With rev-vdW-DF2, we obtain for solid Ga2(NEt2)2(tBu)Cl3 (molecular crystal, SG P21/c, 4 f.u./primitive cell) a mean distance between bonded gallium and chlorine atoms of 2.200 Å, a mean distance between bonded gallium and carbon atoms of 2.004 Å, a mean distance between bonded gallium and nitrogen atoms of 2.025 Å, a minimum intermolecular Cl–H distance of 2.77 Å, a minimum intermolecular H–H distance of 2.16 Å and a minimum intermolecular Cl–C distance of 3.47 Å.
Calculations on crystalline Ga(C₅H₁₁N)Cl₃ (C₅H₁₁N SMILES: C₁CCNCC₁) (molecular crystal, SG P-1, 2 f.u./primitive cell) with rev-vdW-DF2 yield a mean distance between bonded gallium and chlorine atoms of 2.184 Å, a mean distance between bonded gallium and nitrogen atoms of 2.000 Å, a minimum intermolecular Cl–H distance of 2.33 Å, a minimum intermolecular Cl–N distance of 3.35 Å, a minimum intermolecular Cl–C distance of 3.64 Å and a minimum intermolecular Ga–Cl distance of 4.30 Å.